Computed values

r2SCAN+U gives the (100) surface plane of perovskite YCrO3 (2 O termination above Y) a local moment on the chromium atoms nearest the surface of 2.27 μB.
DFT-r2SCAN predicts that the (10-11) surface plane of rhombohedral Co2 Fe2 Ge1 (R-3m) (a half layer of Ge termination above Fe) has a local moment on the iron atoms nearest the surface of 3.12 μB and a local moment on the cobalt atoms nearest the surface of 1.79 μB.
r2SCAN+U gives the (1-11) surface of La2MgMoO6 (P-1) (ending in 2 O over O) a local moment on the molybdenum atoms nearest the surface of 0.93 μB.
DFT-r2SCAN gives the (100) surface of W6Fe6C (Fd-3m) (ending in half a plane of Fe over 2 Fe and W) a local moment on the iron atoms nearest the surface of 2.92 μB.
DFT-r2SCAN predicts that the (10-11) surface plane of CaCu5-type YbNi5 (a half layer of Ni termination above Ni and YbNi2) has a local moment on the nickel atoms nearest the surface of 0.79 μB and a local moment on the ytterbium atoms nearest the surface of 0.40 μB.
r2SCAN+U+rVV10 gives the (010) surface plane of triclinic Cr1 F8 In2 Ti1 (P-1) (a half layer of In termination above 2 F) a local moment on the chromium atoms nearest the surface of 2.39 μB and a local moment on the titanium atoms nearest the surface of 0.69 μB.
r2SCAN+U predicts that the (110) surface plane of perovskite FeTiO3 (Pnma) (Fe termination above O and O) has a local moment on the iron atoms nearest the surface of 3.30 μB.
DFT-r2SCAN predicts that the (101) surface plane of orthorhombic Gd3 O7 Ru1 (Cmcm) (a half layer of O termination above O and O) has a local moment on the gadolinium atoms nearest the surface of 6.80 μB and a local moment on the ruthenium atoms nearest the surface of 1.39 μB.
r2SCAN+U gives the (100) surface plane of monoclinic F1 Fe1 O3 Se1 (P21/c) (O termination above FeO) a local moment on the iron atoms nearest the surface of 3.76 μB.
DFT-r2SCAN gives the (100) surface plane of tetragonal As2 Ba2 Cr3 O2 (I4/mmm) (As2 Ba2 Cr3 O2 termination above As2 Ba2 Cr3 O2) a local moment on the chromium atoms nearest the surface of 2.99 μB.
DFT-r2SCAN gives the (110) surface of Co2MnAl (Fm-3m) (ending in Co2MnAl over Co2MnAl) a local moment on the cobalt atoms nearest the surface of 1.52 μB and a local moment on the manganese atoms nearest the surface of 3.41 μB.
DFT-r2SCAN gives the (010) surface plane of triclinic Cu1 F11 Na1 Zr2 (P-1) (a half layer of CuF2 termination above F) a local moment on the copper atoms nearest the surface of 0.75 μB.
r2SCAN+U gives the (101) surface of MgNi2O3 (Immm) (ending in NiO over MgO) a local moment on the nickel atoms nearest the surface of 1.59 μB.
DFT-r2SCAN predicts that the (101) surface of YbMo2Al4 (I4/mmm) (ending in 2 Al over Mo) has a local moment on the ytterbium atoms nearest the surface of 0.35 μB.
DFT-r2SCAN predicts that the (211) surface plane of tetragonal Co1 H5 Zr2 (P4/ncc) (H termination above H and H) has a local moment on the cobalt atoms nearest the surface of 1.31 μB.
DFT-r2SCAN predicts that the (101) surface plane of tetragonal Ba2 Ir1 O4 (I41/acd) (O termination above BaO and Ir) has a local moment on the iridium atoms nearest the surface of 1.06 μB.
DFT-r2SCAN predicts that the (130) surface plane of orthorhombic Co5 La1 P3 (Cmcm) (P (out of Co2P) termination above a half layer of La, 2 Co, 2 Co (out of Co2P) and 2 P) has a local moment on the cobalt atoms nearest the surface of 1.13 μB.
r2SCAN+U gives the (110) surface plane of monoclinic Ca2 Mn1 O8 Ta2 (C2/c) (CaO termination above O) a local moment on the manganese atoms nearest the surface of 3.96 μB.
DFT-r2SCAN gives the (110) surface plane of cubic Fe1 Te2 (Pa-3) (a half layer of Te termination above FeTe and Te) a local moment on the iron atoms nearest the surface of 3.29 μB.
DFT-r2SCAN gives the (121) surface plane of orthorhombic Cr1 In1 S4 Zn1 (Imma) (a half layer of S termination above a half layer of Cr, a half layer of S and S) a local moment on the chromium atoms nearest the surface of 2.67 μB.
DFT-r2SCAN predicts that the (211) surface plane of tetragonal Ce5 Tl3 (I4/mcm) (Ce termination above Ce) has a local moment on the cerium atoms nearest the surface of 1.33 μB.
DFT-r2SCAN predicts that the (011) surface plane of orthorhombic Fe3 O4 (Imma) (a half layer of Fe termination above Fe and 4 O) has a local moment on the iron atoms nearest the surface of 3.11 μB.
r2SCAN+U predicts that the (01-12) surface plane of rhombohedral F6 Si1 V1 (R-3) (F termination above 2 F) has a local moment on the vanadium atoms nearest the surface of 2.27 μB.
DFT-r2SCAN predicts that the (10-11) surface plane of hexagonal Mn1 Pd5 (P-62m) (a half layer of Mn termination above Pd) has a local moment on the manganese atoms nearest the surface of 4.26 μB.